DFT results

Ge<sub>7</sub>Pb (P3m1, trigonal), neutral interstitial Ge (Ge<sub>i</sub>), germanium-rich, 32 atoms/cell by SevenNet-0 (machine-learned potential) -> formation energy E<sub>f</sub> 0.03 eV
ordered Cd<sub>0.6</sub>Hg<sub>0.4</sub>S (R3m, rhombohedral), neutral S antisite on the Hg site (S<sub>Hg</sub>) (site 1 of 2), 30-atom supercell, referenced to the pure elements by GGA-PBEsol -> formation energy E<sub>f</sub> 2.18 eV
silicon(IV) oxide (C2, monoclinic), neutral Cu in an interstitial position (Cu<sub>i</sub>), oxygen-rich, 36 atoms/cell by RPBE (remark: doubtful: it includes the strain energy of another functional's geometry) -> formation energy E<sub>f</sub> 3.61 eV
spinel cadmium indium oxide (Fd-3m, cubic), neutral H in an interstitial position (H<sub>i</sub>), 28-atom supercell, referenced to the pure elements by MACE-MPA-0 (machine-learned potential) -> formation energy E<sub>f</sub> 0.27 eV
2H-tantalum disulphide, neutral vacant Ta site (Va<sub>Ta</sub>), sulfur-rich, 24 atoms/cell by GGA-PBEsol (remark: doubtful: it includes the strain energy of another functional's geometry) -> formation energy E<sub>f</sub> 1.95 eV
O<sub>9</sub>Pb<sub>3</sub>Ti<sub>2</sub>Zr (P4mm, tetragonal), neutral vacant O site (Va<sub>O</sub>) (site 1 of 6), 30-atom supercell, referenced to the pure elements by MACE-MPA-0 (machine-learned potential) -> formation energy E<sub>f</sub> 5.41 eV
Co3NiSi8 (Cmmm), neutral H interstitial, 24-atom cell, from the pure elements by RPBE (remark: doubtful: it includes the strain energy of another functional's geometry) -> formation energy E<sub>f</sub> 1.15 eV
Zn3SSeTe (P3m1), neutral S-on-Se antisite, 24-atom cell, from the pure elements by PET-OMat-S (machine-learned potential) -> formation energy E<sub>f</sub> -0.10 eV
LaCeO3 (P3m1), neutral La vacancy, 30-atom cell, from the pure elements by GGA-PBEsol -> formation energy E<sub>f</sub> 3.48 eV
Na2WO4 (Fd-3m), neutral Na-on-W antisite, 56-atom cell, from the pure elements by GGA-PBEsol -> formation energy E<sub>f</sub> 15.85 eV
PtAu (P4/mmm), neutral Pt vacancy, 32-atom cell, Pt-rich by GGA-PBEsol -> formation energy E<sub>f</sub> 0.72 eV
andalusite (Al<sub>2</sub>O<sub>5</sub>Si), neutral interstitial O (O<sub>i</sub>), 32-atom supercell, referenced to the pure elements by GGA-PBE -> formation energy E<sub>f</sub> 2.20 eV
elemental iron (I4/mmm, tetragonal), neutral C in an interstitial position (C<sub>i</sub>), 32-atom supercell, referenced to the pure elements by GGA-PBE -> formation energy E<sub>f</sub> 0.34 eV
C<sub>5</sub>GeSi<sub>6</sub> (P1, triclinic), neutral Si antisite on the C site (Si<sub>C</sub>) (site 4 of 5), 24-atom supercell, referenced to the pure elements by SevenNet-0 (machine-learned potential) -> formation energy E<sub>f</sub> 3.54 eV
ordered Sn<sub>0.125</sub>Si<sub>0.875</sub> (P3m1, trigonal), neutral vacant Si site (Va<sub>Si</sub>) (site 6 of 7), tin-rich, 32 atoms/cell by GGA-PBE (remark: doubtful: it includes the strain energy of another functional's geometry) -> formation energy E<sub>f</sub> 0.65 eV
ordered Si<sub>1.5</sub>Ge<sub>0.5</sub>C (P2<sub>1</sub>, monoclinic), neutral Ge antisite on the Si site (Ge<sub>Si</sub>) (site 2 of 3), 24-atom supercell, referenced to the pure elements by PET-OMat-S (machine-learned potential) -> formation energy E<sub>f</sub> 0.73 eV